Computed values

compound  symmetry  theory  result
Ca4Te3Br2  C2/m  r2SCAN+rVV10  distance to the next valence band 0.01 eV
orthorhombic PtCuAl  Fdd2  DFT (r2SCAN)  states at Fermi level with spin-orbit coupling 0.20 per eV per atom; cohesive energy with spin-orbit coupling 4.86 eV/atom
tetragonal MgPd5S  P4/mmm  DFT (r2SCAN)  states at the Fermi level 0.35 per eV per atom
orthorhombic Ag2GeSbSe4  Pmn21  r2SCAN+rVV10  volume 22 Å³/atom